Formula, Space group, System, Functional, Remark, Total spin moment per cell [μB], Maximum local spin moment [μB]
W2Se3Te, "Pmm2, No. 25", "Bi-on-Te substitution (Bi_Te), site fraction 1/4", rVV10, "doubtful: the moment doesn't fit the electron count, so bands are partly filled on this k-mesh", 0.751, 0.116
AlZnAsSe, "R3m, No. 160", "Sb-on-Se substitution (Sb_Se), site fraction 1/7", LAK, "doubtful: the moment doesn't fit the electron count, so bands are partly filled on this k-mesh", 0.865, 0.150